{"compound": "Sb₂S₃", "system": "two-dimensional crystal, uniaxially strained by -1.6% along a shortest lattice vector", "method": "r2SCAN", "ionization energy [eV]": 5.64}